Simulation summary

compound, space group, case, functional, result, experiment
TlCl, Pm-3m, on the r2SCAN+rVV10 structure, G₀W₀@r2SCAN, calculated band gap 3.70 eV, band gap 3.2 eV (cubic)
NZP-type RbTi2(PO4)3, -, -, HSE06+D3, bulk modulus 134 GPa, "bulk modulus 104 GPa (R-3c, single crystal, high-pressure single-crystal XRD)"